Computed values

With HSE06 hybrid DFT, we obtain for BaK2HfSe3S [P1] (remark: doubtful: it includes the strain energy of another functional's geometry) an E_f of -1.67 eV atom⁻¹.
Calculations on intermetallic NbIrCoAl [F-43m, #216] with r2SCAN-L yield an E_f of -0.64 eV atom⁻¹.
Calculations on Ag2ZnGeSe2Te2 [C2, #5] with DFT (PBEsol) yield an E_f of -0.17 eV atom⁻¹.
With MS0, we obtain for Sr2LuAgF8 [I4/mmm] an E_f of -3.51 eV atom⁻¹.
With PET-MAD-S 1.6 (machine-learned potential), we obtain for Zr5Zn [P-62m] an E_f of -0.01 eV atom⁻¹.
With SevenNet-l3i5 (machine-learned potential), we obtain for Ba2SnO4 [Pbam] an E_f of -2.21 eV atom⁻¹.
With PET-OMAD-S (machine-learned potential), we obtain for Ti2WPd3Ge3 (titanium tungsten palladium germanide) [Amm2, #38] an E_f of -0.51 eV atom⁻¹.
With DFT (PBEsol), we obtain for intermetallic NbNiCuAl [F-43m, #216] an E_f of -0.29 eV atom⁻¹.
Calculations on Ti4GaC2P [P-6m2] with HSE06 hybrid DFT yield an E_f of -1.02 eV atom⁻¹.
Calculations on intermetallic ZnTiIrGa [F-43m, #216] with MACE-MPA-0 (machine-learned potential) yield an E_f of -0.50 eV atom⁻¹.
With vdW-DF3-opt1, we obtain for Pb6HgTe7 (lead mercury telluride) [I4/mmm, #139] (remark: doubtful: it includes the strain energy of another functional's geometry) an E_f of -0.32 eV atom⁻¹.
With r2SCAN meta-GGA, we obtain for BeAg2I4 (beryllium silver iodide) [I-42m, #121] an E_f of -0.60 eV atom⁻¹.
Calculations on Ge3Si6C [R3m, #160] with r2SCAN meta-GGA yield an E_f of 0.22 eV atom⁻¹.
With optPBE-vdW, we obtain for CaPt3B [P4mm] an E_f of -0.74 eV atom⁻¹.
Calculations on PbPtO4 (lead platinum oxide) [P2/m, #10] with MACE-MPA-0 (machine-learned potential) yield an E_f of -0.79 eV atom⁻¹.
Calculations on YAgAs (yttrium silver arsenide) [P-6m2, #187] with DFT (PBEsol) yield an E_f of -0.74 eV atom⁻¹.
With HSE06 hybrid DFT, we obtain for Al5As3Sb2 [R3m, #160] (remark: doubtful: it includes the strain energy of another functional's geometry) an E_f of -0.45 eV atom⁻¹.
Calculations on ZrNb3N4 (zirconium niobium nitride) [Pm-3m, #221] with RPA@r2SCAN yield an E_f of -1.25 eV atom⁻¹.
With SG4, we obtain for Pb3ZnSnTe5 (lead zinc tin telluride) [R3m, #160] an E_f of -0.28 eV atom⁻¹.
Calculations on TlBr2I [P63/mmc, #194] with DFT (PBEsol) yield an E_f of -0.59 eV atom⁻¹.
Calculations on Pb2Sn3HgS6 [Cm] with SevenNet-l3i5 (machine-learned potential) yield an E_f of -0.39 eV atom⁻¹.
Calculations on MgK2ZnH5F [I4mm, #107] with r2SCAN meta-GGA yield an E_f of -0.74 eV atom⁻¹.
With WC, we obtain for intermetallic MoCu [Pmmn, #59] (remark: doubtful: it includes the strain energy of another functional's geometry) an E_f of 0.24 eV atom⁻¹.
With r2SCAN meta-GGA, we obtain for Hf3InN (hafnium indium nitride) [Pmmm, #47] an E_f of -0.86 eV atom⁻¹.